Calculated properties

## orthorhombic Rb2PdBrF3 in Amm2, No. 38
DFT (r2SCAN) results
mean atomic volume: 23 Å^3/atom

## triclinic BaZnGe2Se6 in P1, No. 1
DFT (PBEsol) results
D_calc: 5.29 g cm⁻³

## hexagonal HfCrGe in P-62m, No. 189
DFT (PBE) results
formation enthalpy: -0.4 eV per atom

## rhombohedral La2NiAlO6 in R32, No. 155
PBEsol+DMFT at 600 K, paramagnetic results
m*/m_DFT from DMFT: 3.3
DMFT-calculated electronic heat capacity coefficient per f.u.: 45.3 mJ/(mol K²)
largest single-axis instantaneous local moment from dynamical mean-field theory: 1.41 μ_B
largest long-lived local moment of the paramagnet along a single axis from dynamical mean-field theory: 0.8 μ_B
Eg (DMFT, paramagnetic): 0.0 eV